HSE06 + spin-orbit coupling gives AlN/Al0.625Ga0.375N on AlN(0001) (remark: this method failed a lab check: barrier for holes) a valence band offset (AlN relative to Al0.625Ga0.375N) of -0.300 eV.

r²SCAN+rVV10 gives rhombohedral Ba2NF(10-14) grown on tetragonal CuInSe2(110) an interfacial work of separation of 0.799 J/m^2, a shortest interatomic distance across the interface of 2.12 Å and an interface dipole potential of -2.60 eV.

r²SCAN+rVV10 predicts that cubic MgPd(110) grown on cubic CdTe(110) (remark: this method failed a lab check: work of separation) has an interfacial work of separation of 1.13 J/m^2.

r²SCAN+rVV10 gives Tl(0001) in contact with La2O3(0001) a separation between the metal and substrate slabs of 2.86 Å.

r²SCAN+rVV10 with HSE06 band edges predicts that the rhombohedral Ge4As2Te7(0001)/cubic GaAs(111)B interface has a valence band offset (Ge4As2Te7 relative to GaAs) of -0.109 eV and a conduction band offset (Ge4As2Te7 relative to GaAs) of -1.25 eV.

r²SCAN+rVV10 predicts that rhombohedral PtCoO2(01-12) grown on cubic YMg(100), fit 3 has an interfacial work of separation of 3.66 J/m^2, a shortest interatomic distance across the interface of 2.14 Å and a Φ(PtCoO2) − Φ(YMg) of 2.03 eV.

r²SCAN predicts that Ir2Si in No. 62 has an atomic volume of 13 Å^3/atom.

r²SCAN+rVV10 with HSE06 band edges predicts that Fd-3m Si(111) on R-3m RbErO2(10-14) (remark: 4f levels left out) has a valence band offset (Si relative to RbErO2) of 2.25 eV and a conduction band offset (Si relative to RbErO2) of -1.73 eV.

r²SCAN+rVV10 gives Pm-3m AuZn(110) on Pnma YFeO3(100) (remark: this method failed a lab check: work of separation) an interfacial work of separation of 1.17 J/m^2.

r²SCAN gives Bi2AgNi in No. 164 a net spin moment of 0.0 μB per atom.

r²SCAN+rVV10 gives cubic Mo(110) grown on rhombohedral InSe(0001) a shortest interatomic distance across the interface of 2.50 Å and an interface dipole potential of -0.588 eV.

r²SCAN+rVV10 with HSE06 band edges gives a cubic YbIn(110) contact on TiO2(101) [I41/amd] (remark: this method failed a lab check: a barrier's change between two metals on one substrate) a barrier height Φ_Bn of 0.0769 eV and a barrier height Φ_Bp of 3.52 eV.

r²SCAN predicts that ordered Mg0.2Zn0.8Se(312) surface in No. 82 has a surface energy per unit area of 0.5 J/m^2.

r²SCAN+rVV10 predicts that Fe(110) in contact with baddeleyite-structured ZrO2(−111) has a separation between the metal and substrate slabs of 1.43 Å.

r²SCAN+rVV10 with HSE06 band edges gives Pmn21 Te2SO7(010) on P-3m1 CaMg2Sb2(10-11) a valence band offset (Te2SO7 relative to CaMg2Sb2) of -4.58 eV and a conduction band offset (Te2SO7 relative to CaMg2Sb2) of -0.931 eV.

r²SCAN+rVV10 gives In(101) in contact with Ta2O5(100) (remark: this method failed a lab check: a work of adhesion's change between two substrates) an interfacial work of separation of 0.510 J/m^2, a min(W_sep, 2γ_metal) of 0.513 J/m^2 and a wetting angle θ of 90.4 °.

r²SCAN+rVV10 with HSE06 band edges gives a rhombohedral PtCoO2(0001) contact on orthorhombic MgB4(100) (remark: this method failed a lab check: a barrier's change between two metals on one substrate) a barrier height Φ_Bn of 1.08 eV and a barrier height Φ_Bp of -0.407 eV.

r²SCAN+rVV10 gives hexagonal Ti2GaN(0001) grown on rhombohedral KLaS2(0001), fit 2 (remark: this method failed a lab check: work of separation) an interfacial work of separation of 0.263 J/m^2.

the RPA on formation and cohesion (on r²SCAN's orbitals) predicts that protactinium carbide in No. 225 has a RPA energy of formation ΔE_f of -0.81 eV atom⁻¹.

r²SCAN+rVV10 with HSE06 band edges gives the cubic ZrO2(111)/cubic Li2O(111) interface a valence band offset (ZrO2 relative to Li2O) of 0.0897 eV and a conduction band offset (ZrO2 relative to Li2O) of -1.58 eV.

r²SCAN+rVV10 with HSE06 band edges gives Fm-3m CaSe(100) on Fd-3m Si(100) a valence band offset (CaSe relative to Si) of -1.54 eV and a conduction band offset (CaSe relative to Si) of 0.186 eV.

r²SCAN+rVV10 predicts that I4/mmm Sr4P2O(001) on R-3c AlF3(01-12) has an interfacial work of separation of 0.643 J/m^2, a shortest interatomic distance across the interface of 2.36 Å and an interface dipole potential of -0.810 eV.

r²SCAN+rVV10 predicts that cubic Ge(111) grown on monoclinic SrAl4O7(110) has an interfacial work of separation of 1.29 J/m^2, a shortest interatomic distance across the interface of 1.88 Å and an interface dipole potential of 1.86 eV.

HSE06 + spin-orbit coupling gives the junction between GaAs1−xSbx (x = 0.3125) and AlAs1−xSbx (x = 0.0625) on AlAs0.9375Sb0.0625(001) a conduction band offset (AlAs0.9375Sb0.0625 relative to GaAs0.6875Sb0.3125) of 0.0940 eV, a valence band offset (GaAs0.6875Sb0.3125 relative to AlAs0.9375Sb0.0625) of 0.883 eV, a theoretical bandgap of GaAs0.6875Sb0.3125 of 0.879 eV and a theoretical bandgap of AlAs0.9375Sb0.0625 of 1.86 eV.

r²SCAN+rVV10 gives Imma BaAg2(121) on P21/m Pt6Si5(001), fit 2 an interfacial work of separation of 2.10 J/m^2, a shortest interatomic distance across the interface of 2.70 Å and a Φ(BaAg2) − Φ(Pt6Si5) of -2.50 eV.

r²SCAN+rVV10 gives cubic C(100) grown on cubic CsH(100) an interfacial work of separation of 0.354 J/m^2 and a shortest interatomic distance across the interface of 3.30 Å.

r²SCAN+rVV10 with HSE06 band edges gives the hexagonal Li3P(10-11)/cubic BaSnO3(100) interface a valence band offset (Li3P relative to BaSnO3) of 2.25 eV and a conduction band offset (Li3P relative to BaSnO3) of 0.955 eV.

r²SCAN+rVV10 with HSE06 band edges predicts that a tetragonal Nb4N5(100) contact on orthorhombic Ag3PS4(100) (remark: this method failed a lab check: a barrier's change between two metals on one substrate) has a barrier height Φ_Bn of 1.15 eV and a barrier height Φ_Bp of 1.14 eV.

HSE06 predicts that GdGaO3 in Pnma has a theoretical energy band gap of 5.7 eV.

r²SCAN predicts that a film of Mo3Ru on a-Al2O3 (remark: a learned potential made the glass) has a vacuum WF of the gate electrode with the dielectric removed of 4.02 eV and a W_sep (unrelaxed) of 2.37 J/m^2.

r²SCAN+rVV10 with HSE06 band edges predicts that a tetragonal Hf3Te2(001) contact on 4H SiC(11-20) (remark: this method failed a lab check: a barrier's change between two metals on one substrate) has a barrier height Φ_Bn of 1.97 eV and a barrier height Φ_Bp of 1.17 eV.

HSE06 + spin-orbit coupling predicts that the junction between Si1−xGex (x = 0.5625) and Si1−xGex (x = 0.25) on Si0.75Ge0.25(001) has a conduction band offset (Si0.75Ge0.25 relative to Si0.4375Ge0.5625) of -0.153 eV, a valence band offset (Si0.4375Ge0.5625 relative to Si0.75Ge0.25) of 0.319 eV, a theoretical bandgap of Si0.4375Ge0.5625 of 0.854 eV and a theoretical bandgap of Si0.75Ge0.25 of 1.02 eV.